ReCr2VB4 in Imm2, no. 44; PBE; net moment 0.00 μB/atom
NbMg2N3 in Cmc2_1, no. 36; HSE06; calculated band gap 3.90 eV
Ti3GdTe6 in R-3, no. 148; r2SCAN; calculated band gap 0.09 eV
rock-salt lanthanum monotelluride in Fm-3m, no. 225; PBE; density 6.48 g/cm³; energy above competing phases -167 meV/atom; cohesive energy 4.91 eV/atom; states at Fermi level 0.77 per eV per atom; vs experimental value: density 6.68 g/cm³ (cubic, theoretical density)
AgNbSe2 in P-6m2; r²SCAN+rVV10; net moment 0.00 μB/atom
Fe2Ca3O5Br2 in Fmm2, no. 42; r2SCAN; net moment 0.00 μB/atom
FeNiSmCaO6 in Pc, no. 7; r²SCAN+U (remark: 4f moments left out); largest atomic moment 3.18 μB; magnetisation 0.54 T
FeMnLiCl6 in Pnn2, no. 34; r²SCAN+U; density 2.88 g/cm³